Computed values

According to scalar-relativistic ωB97M-V, an isolated pair of neutral O and V atoms (lowest electronic state found, classical scattering by the repulsive part of the potential, by centre-of-mass energy) (remark: not checked against measurements) has a momentum-transfer cross section (at 100 eV) of 1.95 Å², a momentum-transfer cross section (at 300 eV) of 1.18 Å², a momentum-transfer cross section (at 1000 eV) of 0.576 Å² and a momentum-transfer cross section (at 3000 eV) of 0.238 Å².
According to scalar-relativistic Hartree-Fock, the isolated neutral Ag–Pb diatomic system (lowest electronic state found, classical scattering, repulsive part of the potential, vs. center-of-mass energy) (remark: not checked against measurements) has a momentum-transfer cross section (at 100 eV) of 5.87 Å², a momentum-transfer cross section (at 300 eV) of 3.87 Å², a momentum-transfer cross section (at 1000 eV) of 2.22 Å² and a momentum-transfer cross section (at 3000 eV) of 1.24 Å².
According to scalar-relativistic MP2, an isolated pair of neutral As and Pb atoms (lowest electronic state found, classical scattering by the repulsive part of the potential, by centre-of-mass energy) (remark: not checked against measurements) has a momentum-transfer cross section (at 100 eV) of 5.00 Å² and a momentum-transfer cross section (at 300 eV) of 3.26 Å².
According to scalar-relativistic Hartree-Fock, the isolated neutral I–Hf diatomic system (lowest electronic state found, classical scattering, repulsive part of the potential, vs. center-of-mass energy) (remark: not checked against measurements) has a momentum-transfer cross section (at 100 eV) of 6.03 Å², a momentum-transfer cross section (at 300 eV) of 3.77 Å², a momentum-transfer cross section (at 1000 eV) of 2.10 Å² and a momentum-transfer cross section (at 3000 eV) of 1.18 Å².
According to scalar-relativistic PBE0, an isolated pair of neutral Zr and Pb atoms (lowest electronic state found, classical scattering by the repulsive part of the potential, by centre-of-mass energy) (remark: not checked against measurements) has a momentum-transfer cross section (at 100 eV) of 5.75 Å², a momentum-transfer cross section (at 300 eV) of 3.64 Å², a momentum-transfer cross section (at 1000 eV) of 2.07 Å² and a momentum-transfer cross section (at 3000 eV) of 1.15 Å².
At the scalar-relativistic ωB97M-V level, an isolated pair of neutral K atoms (lowest electronic state found, classical scattering by the repulsive part of the potential, by centre-of-mass energy) (remark: not checked against measurements) shows a momentum-transfer cross section (at 100 eV) of 3.86 Å², a momentum-transfer cross section (at 300 eV) of 2.08 Å², a momentum-transfer cross section (at 1000 eV) of 0.940 Å² and a momentum-transfer cross section (at 3000 eV) of 0.407 Å².
According to scalar-relativistic PBE0, the isolated neutral P–Cd diatomic system (lowest electronic state found, classical scattering, repulsive part of the potential, vs. center-of-mass energy) (remark: not checked against measurements) has a momentum-transfer cross section (at 100 eV) of 3.82 Å², a momentum-transfer cross section (at 300 eV) of 2.35 Å², a momentum-transfer cross section (at 1000 eV) of 1.23 Å² and a momentum-transfer cross section (at 3000 eV) of 0.591 Å².
According to scalar-relativistic Hartree-Fock, the isolated neutral Kr–In diatomic system (lowest electronic state found, classical scattering, repulsive part of the potential, vs. center-of-mass energy) (remark: not checked against measurements) has a momentum-transfer cross section (at 100 eV) of 5.16 Å², a momentum-transfer cross section (at 300 eV) of 3.17 Å², a momentum-transfer cross section (at 1000 eV) of 1.77 Å² and a momentum-transfer cross section (at 3000 eV) of 0.922 Å².
At the scalar-relativistic ωB97M-V level, the isolated neutral He–Ag diatomic system (lowest electronic state found, classical scattering, repulsive part of the potential, vs. center-of-mass energy) (remark: not checked against measurements) shows a momentum-transfer cross section (at 100 eV) of 1.57 Å², a momentum-transfer cross section (at 300 eV) of 0.804 Å², a momentum-transfer cross section (at 1000 eV) of 0.341 Å² and a momentum-transfer cross section (at 3000 eV) of 0.124 Å².
At the scalar-relativistic CCSD(T) level, an isolated pair of neutral V and Se atoms (lowest electronic state found, classical scattering by the repulsive part of the potential, by centre-of-mass energy) (remark: not checked against measurements; less sure, as one determinant describes the pair poorly) shows a momentum-transfer cross section (at 100 eV) of 3.85 Å², a momentum-transfer cross section (at 300 eV) of 2.36 Å² and a momentum-transfer cross section (at 1000 eV) of 1.19 Å².
According to scalar-relativistic LDA, the isolated neutral B–Ir diatomic system (lowest electronic state found, classical scattering, repulsive part of the potential, vs. center-of-mass energy) (remark: not checked against measurements) has a momentum-transfer cross section (at 100 eV) of 2.45 Å², a momentum-transfer cross section (at 300 eV) of 1.48 Å², a momentum-transfer cross section (at 1000 eV) of 0.727 Å² and a momentum-transfer cross section (at 3000 eV) of 0.334 Å².
According to scalar-relativistic ωB97M-V, the isolated neutral W–Au diatomic system (lowest electronic state found, classical scattering, repulsive part of the potential, vs. center-of-mass energy) (remark: not checked against measurements) has a momentum-transfer cross section (at 100 eV) of 5.49 Å², a momentum-transfer cross section (at 300 eV) of 3.68 Å², a momentum-transfer cross section (at 1000 eV) of 2.22 Å² and a momentum-transfer cross section (at 3000 eV) of 1.31 Å².